When near-interfacial oxygen vacancy in the HfO₂/GaAs(110) system (d = 0.0 Å from interface 1 on the GaAs side, upper GaAs (110) face contacting HfO₂, 1×Ga + 1×Hf coordination) is calculated with HSE06 hybrid DFT (remark: one site in one model; shallow levels aren't counted), the equilibrium trap charge state with the Fermi level at Ev of GaAs is 0.00 e and the equilibrium charge state with EF at the conduction band edge of GaAs is -2 e.
When the arsenic vacancy near the interface between Al₂O₃ and Ga-terminated GaAs(001) (depth 7.6 Å into GaAs from interface 1 (top cation-terminated GaAs(001)/Al₂O₃ interface), bonded to 4 Ga) is calculated with TASK (remark: one site in one model; shallow levels aren't counted; the defect moves or rebonds away from this site), the equilibrium trap charge state with the Fermi level at Ev of GaAs is 1 e and the equilibrium charge state with EF at the conduction band edge of GaAs is -3 e.